When Sc2PtAl in Fm-3m is calculated with r²SCAN, the V/N is 19 Å³/atom.
We ran r²SCAN on rhombohedral SnCo<sub>8</sub> in No. 148 and found that its V/N is 12 Å³/atom.
When tetragonal HfSc<sub>7</sub>O<sub>4</sub>N<sub>4</sub> in No. 123 is calculated with GGA-PBEsol, the V/N is 11 Å³/atom.
We ran GGA-PBEsol on tetragonal OsTa<sub>2</sub>Si in No. 86 and found that its V/N is 16 Å³/atom.
We ran r²SCAN on tetragonal AgMo<sub>6</sub>C in No. 129 and found that its V/N is 15 Å³/atom.
We ran r²SCAN+rVV10 on NbCo2CdP3 in P4/nmm and found that its V/N is 15 Å³/atom.
We ran r²SCAN on triclinic NbYTlO<sub>2</sub> in No. 1 and found that its V/N is 18 Å³/atom.
We ran r²SCAN on monoclinic Zn<sub>2</sub>MnHf in No. 4 and found that its V/N is 16 Å³/atom.
We ran r²SCAN+rVV10 on monoclinic Pd<sub>2</sub>CuRb<sub>2</sub>S<sub>4</sub> in No. 12 and found that its V/N is 24 Å³/atom.
We ran r²SCAN+rVV10 on vacancy-ordered double perovskite ZrRb<sub>2</sub>I<sub>6</sub> in No. 225 and found that its V/N is 42 Å³/atom.
We ran r²SCAN+rVV10 on monoclinic Sn<sub>2</sub>AuSiAs<sub>3</sub> in No. 7 and found that its V/N is 23 Å³/atom.
We ran r²SCAN on tetragonal AlZnPd<sub>2</sub>Mn<sub>2</sub> in No. 123 and found that its V/N is 15 Å³/atom.